Simulation summary

At the harmonic transition-state theory on rev-vdW-DF2 level, the surface reaction CH$_3$OH(ads) → CH$_3$(ads) + OH(ads) on C$_2$H$_5$-covered Ru(10$\bar{1}$5) (5.9 C$_2$H$_5$ per nm²) (1.35 nm² cell) (remark: this method missed its lab check on clean surfaces' barriers; the layer rearranges into a higher form than its reference, and a lower one may exist; the layer rearranges into a lower form than its reference; the layer has a lower arrangement that the search missed; the search may have missed a lower arrangement of the layer) shows a log10 of the reverse rate constant in s⁻¹ at 300 °C, per site at unit coverages of -3.1.
At the harmonic transition-state theory on optB88-vdW//rev-vdW-DF2 level, the surface reaction Mo(NH₃)(CO)₄(ads) → Mo(CO)₄(ads) + NH₃(ads) on Mo/N-terminated β-Mo₂N(001) (remark: the same calculation in rev-vdW-DF2 missed its lab check on barriers; a bond is so stretched that an adsorbate may be little more than its pieces; a ligand is bound by another atom than usual; the program warned about an electronic state; only an estimate, as no saddle converged) shows a log10 of the reverse rate constant in s⁻¹ at 300 °C, per site at unit coverages of 9.0.
At the harmonic transition-state theory on RPBE//rev-vdW-DF2 level, the dissociation of adsorbed SiH$_2$I$_2$ into adsorbed SiHI$_2$ and H on the Si/Ti-terminated Ti$_5$Si$_3$(0001) surface (remark: the program warned about an electronic state; the barrier may be too low, as DFT didn't follow the whole path; it probably has a faster way to split) shows a log10 of the reverse rate constant in s⁻¹ at 300 °C, per site at unit coverages of -0.4 and a log10 of the reactive uptake coefficient per gas-surface collision at T = 300 °C of 0.0.
According to harmonic transition-state theory on RPBE//rev-vdW-DF2, the reaction SiH$_3$Cl* → SiH$_3$* + Cl* on Ni/Si-terminated NiSi(111) precovered with 6.9 Cl per nm² (1.16 nm² cell) (remark: the layer rearranges into a higher form than its reference, and a lower one may exist; the surface itself rearranges; DFT didn't follow the whole path) has a log10 of the reverse rate constant in s⁻¹ at 300 °C, per site at unit coverages of -2.7.
According to harmonic transition-state theory on optB88-vdW//rev-vdW-DF2, Cl abstraction from ZrCl$_4$* by adsorbed Al(CH$_3$CH(CH$_2$)CH$_3$)3, giving Al(CH$_3$CH(CH$_2$)CH$_3$)3Cl* and ZrCl$_3$*, on D023-structured ZrAl$_3$(110) with Al termination (remark: the same calculation in rev-vdW-DF2 missed its lab check on barriers; a reactant or product has no intact minimum) has a log10 of the reverse rate constant in s⁻¹ at 300 °C, per site at unit coverages of 4.6.
According to harmonic transition-state theory on rev-vdW-DF2, bond cleavage in H$_2$O* to yield OH* and H* on Ir(211) with an acetylacetonate adlayer of 1.6 ligands nm⁻² (1.82 nm² cell, acac: acetylacetonate) (remark: this method missed its lab check on clean surfaces' barriers; the layer has a lower arrangement that the search missed; counts from the reactant's rearranged layer; the top may be too high, as its layer is in a higher form than the reactant's; the search may have missed a lower arrangement of the layer) has a log10 of the reverse rate constant in s⁻¹ at 300 °C, per site at unit coverages of 2.3.
At the harmonic transition-state theory on rev-vdW-DF2 level, the surface step MoOCl$_4$* + SiI$_3$* → MoOCl$_3$* + SiClI$_3$* at Si-terminated MoSi$_2$(10$\bar{1}$1) in its hexagonal phase (remark: this method missed its lab check on barriers; the surface itself rearranges; the path may rise further; only an estimate, as no saddle converged; further bonds break past the saddle) shows a log10 of the reverse rate constant in s⁻¹ at 300 °C, per site at unit coverages of 0.7.
According to harmonic transition-state theory on RPBE//rev-vdW-DF2, the dissociation of adsorbed CH$_3$CH(CH$_3$)C(CH$_3$)CH$_3$ into adsorbed CH$_3$C(CH$_3$)C(CH$_3$)CH$_3$ and H on the Al/Ru-terminated RuAl(110) surface has a log10 of the reverse rate constant in s⁻¹ at 300 °C, per site at unit coverages of 7.9.
At the harmonic transition-state theory on rev-vdW-DF2 level, I loss from SiH$_2$I$_2$* to give SiH$_2$I* and I* on the Si-terminated (111) facet of NiSi$_2$ already carrying 8.7 Cl adatoms per nm² (1.15 nm² cell) (remark: this method missed its lab check on clean surfaces' barriers; the surface itself rearranges; the layer rearranges into a higher form than its reference, and a lower one may exist; an adsorbed state may be short-lived; the barrier may be too high, as the path starts above the reactants' lowest state) shows a log10 of the reverse rate constant in s⁻¹ at 300 °C, per site at unit coverages of 3.7.
At the harmonic transition-state theory on RPBE//rev-vdW-DF2 level, the surface reaction SiH$_3$Cl* → SiH$_2$Cl* + H* on silicon-terminated CoSi$_2$(111) precovered with 1.3 iPr-amd/nm² (1.49 nm² cell, iPr-amd: N,N'-diisopropylacetamidinate) (remark: DFT didn't follow the whole path) shows a log10 of the reverse rate constant in s⁻¹ at 300 °C, per site at unit coverages of 1.7.
According to harmonic transition-state theory on rev-vdW-DF2, Al(CH$_3$)$_3$_ads + MoF$_6$_ads → Al(CH$_3$)$_3$F_ads + MoF$_5$_ads over Mo(111) (remark: this method missed its lab check on barriers; the path may rise further; only an estimate, as no saddle converged; further bonds break past the saddle) has a log10 of the reverse rate constant in s⁻¹ at 300 °C, per site at unit coverages of 1.0.
According to harmonic transition-state theory on RPBE//rev-vdW-DF2, dissociation of adsorbed SiHCl$_3$ into adsorbed SiHCl$_2$ and adsorbed Cl on Ni-terminated δ-Ni$_2$Si(100), axes ordered b < a < c, at a CO precoverage of 5.7 nm⁻² (1.05 nm² cell) (remark: the layer rearranges into a higher form than its reference, and a lower one may exist; the saddle has no imaginary mode on a rigid slab; the barrier may be too low, as DFT didn't follow the whole path) has a log10 of the reverse rate constant in s⁻¹ at 300 °C, per site at unit coverages of 1.5.
According to harmonic transition-state theory on RPBE//rev-vdW-DF2, the reaction Rh(C2H4)(Cp)* → Rh(C2H4)* + (Cp)* on Rh(100) (remark: the barrier may be far too high, as the path may not begin at the reactant's lowest pose) has a log10 of the reverse rate constant in s⁻¹ at 300 °C, per site at unit coverages of 2.4.
According to harmonic transition-state theory on rev-vdW-DF2, cleavage of SiH$_2$I$_2$* into SiH$_2$I* + I* on a NbSi$_2$(10$\bar{1}$2) slab terminated by Si and pre-covered by 7.8 CH$_3$O per nm² (1.53 nm² cell) (remark: this method missed its lab check on clean surfaces' barriers; the surface itself rearranges; the layer rearranges into a higher form than its reference, and a lower one may exist; an adsorbed state may be short-lived; the saddle has no imaginary mode on a rigid slab) has a log10 of the reverse rate constant in s⁻¹ at 300 °C, per site at unit coverages of -6.7.
At the harmonic transition-state theory on optB88-vdW//rev-vdW-DF2 level, the conversion of adsorbed WF$_6$ and adsorbed zinc into adsorbed WF$_5$ and adsorbed ZnF on W(110) (remark: the same calculation in rev-vdW-DF2 missed its lab check on barriers; only an estimate, as no saddle converged; further bonds break past the saddle) shows a log10 of the reverse rate constant in s⁻¹ at 300 °C, per site at unit coverages of -2.7.
At the harmonic transition-state theory on r2SCAN+rVV10//rev-vdW-DF2 level, the reaction Ti(N(CH3)2)3(Cp)* → Ti(cyclo[CCHCHCHCH])(N(CH3)2)3* + H* on Si-terminated C54-TiSi2(111) (remark: the same calculation in rev-vdW-DF2 missed its lab check on barriers; the surface itself rearranges) shows a log10 of the reverse rate constant in s⁻¹ at 300 °C, per site at unit coverages of 4.1.
At the harmonic transition-state theory on r2SCAN+rVV10//rev-vdW-DF2 level, the decomposition of surface-bound SiH$_3$Cl to surface-bound SiH$_3$ and Cl on Si-terminated Mo$_3$Si(110) bearing an Cl precoverage of 8.9 per nm² (1.35 nm² cell) (remark: the same calculation in rev-vdW-DF2 missed its lab check on clean surfaces' barriers; the layer rearranges into a higher form than its reference, and a lower one may exist; the saddle has no imaginary mode on a rigid slab; DFT didn't follow the whole path) shows a log10 of the reverse rate constant in s⁻¹ at 300 °C, per site at unit coverages of 3.3.
At the harmonic transition-state theory on rev-vdW-DF2 level, the reaction H2O* + O* → 2 OH* on Al/Co-terminated CoAl(110) precovered with 6.6 AlCl per nm² (0.91 nm² cell) (remark: this method missed its lab check on clean surfaces' barriers) shows a log10 of the reverse rate constant in s⁻¹ at 300 °C, per site at unit coverages of 8.8.
At the harmonic transition-state theory on rev-vdW-DF2 level, the CH$_4$* → CH$_3$* + H* step on IrSi(011) with Si termination, axes b < a < c, and 10.2 F per nm² preadsorbed (1.57 nm² cell) (remark: this method missed its lab check on clean surfaces' barriers; the surface itself rearranges; the layer rearranges into a lower form than its reference; an adsorbed state may be short-lived; the layer has a lower arrangement that the search missed; the search may have missed a lower arrangement of the layer; may include a further rebuilding of the surface; the products may have a lower form, or attract; may be too fast, as any rise to the separated fragments isn't counted; a reactant or product has no intact minimum) shows a log10 of the reverse rate constant in s⁻¹ at 300 °C, per site at unit coverages of 10.1.
According to harmonic transition-state theory on rev-vdW-DF2, the Si$_2$H$_6$* → SiH$_3$SiH$_2$* + H* step on PtSi(011) with Si termination, axes b < a < c, and 5.1 F per nm² preadsorbed (1.58 nm² cell) (remark: this method missed its lab check on clean surfaces' barriers) has a log10 of the reverse rate constant in s⁻¹ at 300 °C, per site at unit coverages of 10.5.
At the harmonic transition-state theory on optB88-vdW//rev-vdW-DF2 level, the surface reaction N$_2$H$_4$* + CH$_3$O* ⟶ CH$_3$OH* + NH$_2$NH* on the Hf/N-terminated HfN(100) slab (remark: the same calculation in rev-vdW-DF2 missed its lab check on barriers) shows a log10 of the reverse rate constant in s⁻¹ at 300 °C, per site at unit coverages of 12.4.
According to harmonic transition-state theory on rev-vdW-DF2, cleavage of SiH$_2$I$_2$* into SiHI$_2$* and H* on CsCl-structured RuSi(110) with Ru/Si termination and 5.1 preadsorbed I per nm² (0.97 nm² cell) (remark: this method missed its lab check on clean surfaces' barriers; the layer rearranges into a higher form than its reference, and a lower one may exist) has a log10 of the reverse rate constant in s⁻¹ at 300 °C, per site at unit coverages of 7.7.
At the harmonic transition-state theory on rev-vdW-DF2 level, Cl loss from Al(CH$_3$)$_2$Cl* to give Al(CH$_3$)$_2$* and Cl* on the Al-terminated (110) facet of Al$_3$Ta already carrying 8.6 C adatoms per nm² (1.4 nm² cell) (remark: this method missed its lab check on clean surfaces' barriers; the surface itself rearranges; the layer rearranges into a higher form than its reference, and a lower one may exist; the layer rearranges into a lower form than its reference; the layer has a lower arrangement that the search missed; may include a further rebuilding of the surface; further bonds break past the saddle) shows a log10 of the reverse rate constant in s⁻¹ at 300 °C, per site at unit coverages of 3.7.
At the harmonic transition-state theory on rev-vdW-DF2 level, the reaction Cu(P(CH3)3)(Cp)* → Cu(cyclo[CCHCHCHCH])(P(CH3)3)* + H* on Cu(111) (remark: this method missed its lab check on barriers; an adsorbate's ring lies on the surface, and has nearly left its metal) shows a log10 of the reverse rate constant in s⁻¹ at 300 °C, per site at unit coverages of 2.7.
According to harmonic transition-state theory on optB88-vdW//rev-vdW-DF2, the reaction HI* → H* + I* on Si-terminated tetragonal WSi2(112) precovered with 14.5 O per nm² (1.24 nm² cell) (remark: the same calculation in rev-vdW-DF2 missed its lab check on clean surfaces' barriers; the surface itself rearranges; the layer rearranges into a lower form than its reference; the layer has a lower arrangement that the search missed; the barrier may be too high, as the path starts above the reactants' lowest state; the layer rearranges into a higher form than its reference, and a lower one may exist; may include a further rebuilding of the surface) has a log10 of the reverse rate constant in s⁻¹ at 300 °C, per site at unit coverages of -11.6.
According to harmonic transition-state theory on r2SCAN+rVV10//rev-vdW-DF2, the reaction TaCp(CO)4* → Ta(cyclo[CCHCHCHCH])(CO)4* + H* on N-terminated ε-TaN(10-11) (remark: the same calculation in rev-vdW-DF2 missed its lab check on barriers; an adsorbate's ring lies on the surface, and has nearly left its metal; a lower path, on which other bonds change too, may exist) has a log10 of the reverse rate constant in s⁻¹ at 300 °C, per site at unit coverages of -5.7.
At the harmonic transition-state theory on RPBE//rev-vdW-DF2 level, the reaction cyclo[CH2CH2CH2CH2CH2CH2CH2CH2]* → cyclo[CH2CH2CH2CH2CH2CH2CH2CH]* + H* on Al/Cu-terminated θ-CuAl2(101) shows a log10 of the reverse rate constant in s⁻¹ at 300 °C, per site at unit coverages of 0.8 and a log10 of the reactive uptake coefficient per gas-surface collision at T = 300 °C of -21.9.
At the harmonic transition-state theory on r2SCAN+rVV10//rev-vdW-DF2 level, the reaction Al(CH3)2(Cp)* → Al(CH3)2* + (Cp)* on Al-terminated Ni2Al3(10-11) (remark: the same calculation in rev-vdW-DF2 missed its lab check on barriers) shows a log10 of the reverse rate constant in s⁻¹ at 300 °C, per site at unit coverages of 7.5 and a log10 of the reactive uptake coefficient per gas-surface collision at T = 300 °C of 0.0.
At the harmonic transition-state theory on rev-vdW-DF2 level, the surface reaction Si$_3$H$_8$* → SiH$_3$SiH$_2$SiH$_2$* + H* over CoSi(100) (Co/Si termination) at an acac coverage of 2.6 per nm² (1.56 nm² cell, acac: acetylacetonate) (remark: this method missed its lab check on clean surfaces' barriers) shows a log10 of the reverse rate constant in s⁻¹ at 300 °C, per site at unit coverages of 8.8 and a common logarithm of the reaction probability per surface collision from the gas phase at 300 °C, layer blocking not included of 0.0.
At the harmonic transition-state theory on r2SCAN+rVV10//rev-vdW-DF2 level, the reaction SiH3SiH* → SiH3* + SiH* on Si-terminated ZrSi2(021) (axes c < a < b) (remark: the same calculation in rev-vdW-DF2 missed its lab check on barriers; the barrier may be far too high, as the path may not begin at the reactant's lowest pose; the path may not begin at the reactant's pose) shows a log10 of the reverse rate constant in s⁻¹ at 300 °C, per site at unit coverages of 0.6.
At the harmonic transition-state theory on RPBE//rev-vdW-DF2 level, the reaction SiCl3N(C(CH3)(NCH3))(CH3)* → SiCl2N(C(CH3)(NCH3))(CH3)* + Cl* on Sc/Si-terminated ScSi(010) (axes c < a < b) (remark: no saddle, as the path falls straight to the products; a reactant or product has no intact minimum) shows a log10 of the reverse rate constant in s⁻¹ at 300 °C, per site at unit coverages of -7.7.